Crystal & System & Theory & Lowest Wiberg bond order from Cu to the ligand's O & Highest Wiberg bond order from Cu to the ligand's O \\
\hline
aqueous [Cu(NO$_{3}$)$_{3}$]²⁻ ion & distorted trigonal planar, singlet, ligand bound by 3 O; ligand, in any protonation state: nitrate & ωB97M-V/SMD//B3LYP-D4 with no outer waters & 0.09 & 0.16 \\